First-principles data

r²SCAN gives ordered Sn0.5Ge0.25Si0.25 (P-4m2) (+0.5% strain applied along the [110] axis) an energy relative to the unstrained cell of 0.140 meV/atom and a uniaxial stress, positive in tension of 0.377 GPa.
PET-OMAD-S (machine-learned potential) gives Al5GaSb6 (Pm) (shear strain of +1.12% between the [010] and [100] directions) an energy relative to the unstrained cell of 0.340 meV/atom and a shear stress of 0.342 GPa.
LDA gives GaAlSb2 (Cm) (+2.4% biaxial strain in the (001) plane, other dimensions held) (remark: doubtful) an energy relative to the unstrained cell of 12.38 meV/atom.
GGA-PBE predicts that an atomically thin sheet of PtS4Zr (uniaxial strain of +0.8% parallel to the shortest primitive vector) has an energy relative to the unstrained cell of 0.565 meV/atom and a uniaxial stress, positive in tension of 0.677 N/m.
PET-MAD-S 1.6+D3(BJ) (machine-learned potential) predicts that B2Ba3N4 (P2_12_12_1) ((001)-plane biaxial strain: +0.8%) has an energy relative to the unstrained cell of 0.627 meV/atom and a mean in-plane stress, positive in tension of 0.664 GPa.
GGA-PBEsol predicts that In3O6Sc (R3) (biaxially strained by +3% in the (0001) plane, cell otherwise fixed) (remark: doubtful) has an energy relative to the unstrained cell of 27.57 meV/atom.
Stillinger-Weber (force field) predicts that HgS (P6_3mc) ((10-10)-plane biaxial strain: -1%) has an energy relative to the unstrained cell of 1.631 meV/atom and a mean in-plane stress, positive in tension of -1.047 GPa.
PET-MAD-S 1.6 (machine-learned potential) predicts that HfN (P63/mmc) (+3% biaxial strain in the (0001) plane, other dimensions held) has an energy relative to the unstrained cell of 31.57 meV/atom and a mean in-plane stress, positive in tension of 14.06 GPa.
rigid-ion Morse (force field) predicts that BaO3Ti (Amm2) ((001)-plane biaxial strain: +3.6%) (remark: doubtful) has an energy relative to the unstrained cell of 33.18 meV/atom and a mean in-plane stress, positive in tension of 10.89 GPa.
GGA-PBE gives AlC2PbY6 (P4/mmm) (biaxially strained by -3% in the (001) plane, cell otherwise fixed) (remark: doubtful: it includes the strain energy of another functional's geometry) an energy relative to the unstrained cell of 78.03 meV/atom.
GGA-PBEsol gives Ba2NdO6Sb (R-3) (under uniaxial strain of -3.6% in the [0001] direction, other dimensions fixed) (remark: doubtful: the cells may be in different spin or electronic states, so their differences needn't come from the stated change) an energy relative to the unstrained cell of 189.4 meV/atom and a uniaxial stress, positive in tension of -7.682 GPa.
GGA-PBE gives TaWCN (Cm) (+4.5% uniaxial strain along [010]) (remark: doubtful: it includes the strain energy of another functional's geometry) an energy relative to the unstrained cell of 22.87 meV/atom.
PET-OMat-S (machine-learned potential) predicts that ordered Ta0.5Nb0.5N (Pmma) (+1% strain applied along the [010] axis) has an energy relative to the unstrained cell of 1.368 meV/atom and a uniaxial stress, positive in tension of 4.089 GPa.
PET-MAD-S 1.6 (machine-learned potential) gives AsGa3In3P5 (P3m1) (shear strain of +3% between the [1-100] and [0001] directions) an energy relative to the unstrained cell of 2.052 meV/atom and a shear stress of 0.927 GPa.
GGA-PBEsol gives Au3CsSe2 (P-3m1) (biaxially strained by -2.25% in the (10-10) plane, cell otherwise fixed) an energy relative to the unstrained cell of 3.196 meV/atom and a mean in-plane stress, positive in tension of -0.839 GPa.
GGA-PBEsol gives FHfN (F-43m) (-2.4% strain applied along the [111] axis) an energy relative to the unstrained cell of 2.933 meV/atom and a uniaxial stress, positive in tension of -3.562 GPa.
Stillinger-Weber (force field) predicts that ordered Cd0.25Zn0.75S (P3m1) ((0001)-plane biaxial strain: +2%) has an energy relative to the unstrained cell of 7.567 meV/atom and a mean in-plane stress, positive in tension of 2.936 GPa.
GGA-PBE gives orthorhombic tridymite (O2Si) (C222_1) (biaxially strained by +2% in the (001) plane, cell otherwise fixed) an energy relative to the unstrained cell of 2.184 meV/atom and a mean in-plane stress, positive in tension of 1.295 GPa.
EAM (force field) predicts that Fe6NiPt (P4/mmm) (biaxially strained by -2.25% in the (110) plane, cell otherwise fixed) (remark: doubtful: it relaxed to a cell whose proportions differ from the given one's by over 8%) has an energy relative to the unstrained cell of 15.48 meV/atom and a mean in-plane stress, positive in tension of -10.02 GPa.
GGA-PBE predicts that As2HgO6 (P-31m) ((0001)-plane biaxial strain: +0.75%) has an energy relative to the unstrained cell of 1.353 meV/atom and a mean in-plane stress, positive in tension of 2.488 GPa.
PET-OMat-S (machine-learned potential) gives an atomically thin sheet of MoS4Zr (biaxial strain ε_∥ = +1.2%) an energy relative to the unstrained cell of 3.752 meV/atom and a mean in-plane stress, positive in tension of 1.482 N/m.
LDA gives HfO3Pb (R3m) ((0001)-plane biaxial strain: +2%) an energy relative to the unstrained cell of 9.768 meV/atom and a mean in-plane stress, positive in tension of 5.716 GPa.
GGA-PBEsol gives AsGaIn2Sb2 (Imm2) ((010)-plane biaxial strain: +1.2%) an energy relative to the unstrained cell of 2.496 meV/atom and a mean in-plane stress, positive in tension of 1.095 GPa.
GGA-PBE predicts that ordered Sc0.6In0.4N (C2/m) (under uniaxial strain of -2.25% in the [001] direction, other dimensions fixed) has an energy relative to the unstrained cell of 7.517 meV/atom and a uniaxial stress, positive in tension of -8.583 GPa.